Computed values

HSE run on 2H-WSe2, Cl_Se-V_W pair, 2H polytype, at the measured lattice, charge 0, C1 but nearly Cs symmetry, atom: the defect's Cl, with 2 W as neighbours (remark: the ground state's spin is unsure) finished: single-atom (Einstein) wavenumber (stiffest axis, with all other atoms held) = 293 cm-1